DFT results

Calculations on the etch step (*N)3SiF + CH3F(g) → (*N)2SiF2 + *N(CH3) (CH3F breaking the Si-N back bond) on Si₃N₄ (amorphous, surface F: 4.3 nm⁻², surface NH: 4.3 nm⁻²) (Si site with initial bond lengths Si-F 1.58 Å and Si-N 1.73, 1.77, 1.80 Å, breaking the 1.80 Å bond, 1.16 nm² cell) with r2SCAN+rVV10 (remark: its edge-sharing tetrahedra may be unusually reactive; one patch of a glass that a learned potential made; one site of one small amorphous model; the surface is metastable, as it has a lower form) yield a length of the new Si-F bond in the product of 1.58 Å and a length of the new N-C bond in the product of 1.48 Å.

With r2SCAN+rVV10, we obtain for the etch step (*N)(*O)2Si(NH2) + HF(g) → (*N)(*O)2SiF + NH3(g) (HF replacing NH2) on amorphous Si₂N₂O terminated with 1.7 NH₂, 3.4 OH and 3.4 NH groups per nm² (Si site with initial bond lengths Si-O 1.63, 1.64 Å and Si-N 1.71, 1.72 Å, breaking the 1.71 Å bond, 1.18 nm² cell) (remark: its edge-sharing tetrahedra may be unusually reactive; one patch of a glass that a learned potential made; one site of one small amorphous model; the surface is metastable, as it has a lower form) a length of the new Si-F bond in the product of 1.59 Å.